Simulation summary

Crystal & Space group & System & Method & Calculated lowest direct bandgap [eV] & experiment \\
\hline
trigonal SbBN$_2$ & P3m1 & - & LDA & 0.831 & - \\
wurtzite aluminum arsenide & P6$_3$mc & -3% (0001) biaxial strain & PBE0 & 3.599 & unstrained AlAs (phase not stated): smallest direct gap 3.05 eV (4 K) \\
tetragonal SnZrCa$_2$O$_6$ & P4/mmm & - & r2SCAN & 4.647 & - \\
Cs2AgInCl6 double perovskite & Fm-3m & - & HSE06 & 2.437 & - \\